compound; symmetry; system; theory; remark; result
tetragonal ordered Ge₀.₅Si₀.₅O₂ (100) surface; P4̄2₁m; 6.5 Å film; DFT (PBEsol); -; electron affinity χ 5.56 eV
GaAlN2; P3m1; -; WC; -; "computed largest gap near EF 2.919 eV; computed energy gap between occupied and unoccupied states 2.919 eV"
cubic AuBi₂ (111) surface; Fm3̄m; 8.2 Å film; PW91; -; electronic DOS in a window of about ±0.2 eV centered on the Fermi energy 0.459 states/eV per atom
orthorhombic Mg₁₄MoGa; Amm2; neutral hydrogen at an interstitial site (Hᵢ), 32-atom cell, from the pure elements; DFT (PBEsol); -; E_f -0.49 eV
tetragonal SnSiTe; P4/nmm; 2D form, 1 layer; DFT-LDA; -; electronic DOS in a window of about ±0.2 eV centered on the Fermi energy 0.457 states/eV per atom
rhombohedral GaAl₄P₄As; R3m; -; DFT (PBEsol); -; average volume per atom 20.9 A^3/atom
ScInAl2O6; P-3m1; (10-10) surface, 5.6 Å film; DFT (PBEsol); -; ionization energy 6.42 eV
cubic gold (Au); Fm3̄m; neutral monovacancy (VAu), 27-atom cell; DFT (PBE); doubtful; electronic DOS in a window of about ±0.4 eV centered on the Fermi energy 0.260 states/eV per atom
CdS; -; (110) film, about 10 Å thick, with Te for the outermost S; DFT (PBEsol); -; electron affinity χ 4.06 eV
tetragonal HfTaB₂; P4/mmm; silicon substitutional on boron (SiB) (next to 4 Hf and 2 Ta), 1 in 16; r2SCAN meta-GGA; -; "lattice parameter along the a axis 3.343 Å; cell parameter along the c axis 4.723 Å; average distance from the dopant site to its 6 nearest neighbors 2.472 Å; change in cell volume per atom 2.231 %"
triclinic ordered SnS₁.₂₅Se₀.₇₅; P1; neutral selenium-on-sulfur antisite defect (SeS) (site 1 of 5), 24-atom cell, from the pure elements; r²SCAN+rVV10; doubtful: it includes the strain energy of another functional's geometry; E_f 0.27 eV
WSe2; -; P substituting for Se in a sheet, 1 in 24; DFT (PBE); doubtful: the k-mesh, or the interpolation on it, may be too coarse; vacuum work function 5.11 eV